amorphous HfO₂, interstitial aluminum (Alᵢ); hybrid DFT (HSE06) (remark: this method failed its lab check; a learned potential made the glass); site-to-site spread (1σ) of the (+3/+2) transition level above the valence band maximum: 0.38 eV; site-to-site spread (1σ) of the (+2/+1) transition level above the valence band maximum: 0.22 eV; site-to-site spread (1σ) of the (+3/+1) transition level above the valence band maximum: 0.26 eV
amorphous titanium tantalum oxide (Ti₀.₉Ta₀.₁O₂.₀₅); r2SCAN+rVV10 (remark: a learned potential made the glass); ρ: 4.412 g/cm3; modulus of elasticity in tension: 112.141 GPa; average number of nearest neighbors per cation: 5.638; average bond distance: 1.943 Å; formation energy E_f: -3.254 eV per atom